Computed values

- low-density a-InGaZnO4 model with ρ = 5.53 g·cm⁻³, In atom (bonded to 5 O; 2.54 Å from the defect) at interstitial H (charge -1; as a hydroxyl; nearest metals Zn at 2.3 Å, In at 2.5 Å, In at 2.6 Å, In at 3.0 Å and Ga at 3.5 Å): LAK on r2SCAN geometries (remark: such values missed their lab check, which had only other elements; a learned potential made the glass; metals trap two of the electrons, and in HSE06 such forms are almost never as stable as charge +1; includes a lasting rearrangement of the glass) ¹¹⁵In quadrupolar coupling constant C_Q 209 MHz